Compound; Space group; Functional; b-axis electron effective mass [m_0]; Electron effective mass along c [m_0]; Effective electron mass along a* [m_0]
monoclinic SnNTe; P2_1/c; r²SCAN+rVV10; 0.11; 0.13; 2.4